formula; symmetry; system; theory; remark; result; experiment
delta-WN; -; -; DFT (PBE); -; N(E) within ~0.4 eV of EF 0.532 states/eV per atom; -
Sr3AsCl3; Pm-3m, No. 221; neutral H_{i} center, 28-atom simulation cell; HSE06 hybrid DFT; -; "calculated occupied-unoccupied gap 1.025 eV; net spin magnetic moment per cell 1 μB; maximum spin magnetic moment on a single atom 0.152 μB"; -
NiTiHf2Si4; Pm, No. 6; -; DFT-LDA; -; N(E) within ~0.4 eV of EF 0.534 states/eV per atom; -
Mg9Te8S; Cm, No. 8; closely spaced impurity pair; PBEsol+D3; doubtful: it includes the strain energy of another functional's geometry; E_int of the pair (< 0 for attraction) -0.002 eV; -
Al2CuTi; Imm2, No. 44; -; PET-OMat-S (machine-learned potential); without LO-TO splitting; highest-frequency Γ mode without LO–TO splitting 374 cm⁻¹; -
In4GaSbAs4; Imm2; -; PET-OMat-S (machine-learned potential); -; K0 47 GPa; -
Al2AsP; P3m1, No. 156; -; DFT-LDA; -; "cell length a 3.919 Å; lattice parameter c 19.20 Å"; -
Cd2ZnS3; Cmc21, No. 36; -; Stillinger-Weber (force field); -; volume per atom 23 Å³/atom; -
Heusler MnCo2Sb; Fm-3m; (110) surface, 8.4 Å film; r2SCAN+rVV10; doubtful: it includes the strain energy of another functional's geometry; E_surf 2.0 J m-2; -
Ga2SeS; C2/m; sheet, 1 layer; r2SCAN+D3(BJ); doubtful; reciprocal of the direction-averaged inverse hole effective mass 3.171 m₀; -
H4MnO2Cl2; C2/m, No. 12; Br_{Cl} center, site fraction 1/8; r2SCAN meta-GGA; not the ground state; "net spin magnetic moment per cell 20 μB; maximum spin magnetic moment on a single atom 4.555 μB"; -
alpha-quartz SiO2; P3221; (0001) surface, 7.3 Å film; r2SCAN meta-GGA; -; VBM depth below vacuum 8.8 eV; SiO2 (amorphous): ionisation energy 9.4 eV
HfOs; Pm-3m; (110) surface, 4.6 Å film; DFT (PBEsol); -; "mean nearest-neighbour (NN) spacing 2.651 Å; slab thickness between the outermost nuclei 2.258 Å; shortest interatomic distance 2.651 Å"; -
Fe3C; -; (100)-oriented slab, approximately 8 Å thick, with Os on the outermost Fe sites; r2SCAN meta-GGA; -; "N(E) within ~0.2 eV of EF 0.691 states/eV per atom; spin polarization ratio near the Fermi energy -13.88 %; maximum spin magnetic moment on a single atom 2.922 μB"; -
δ-Al3Pd2(0001); -; 10.4-Å-thick slab; DFT-LDA; -; N(E) within ~0.2 eV of EF 0.228 states/eV per atom; -
3C-AlN(110); -; 18.6-Å-thick slab; r2SCAN meta-GGA; -; calculated band-gap energy 3.3 eV; bulk AlN (zincblende, F-43m): band gap 5.4 eV (0 K)